| compound | space group | functional | remark | static dielectric constant |
|---|---|---|---|---|
| monoclinic ordered YAgTe₁.₅Se₀.₅ | #8 | DFT-PBEsol | doubtful | 19.6 |
| Rb2AuI | R-3m | BLYP | - | 6.7 |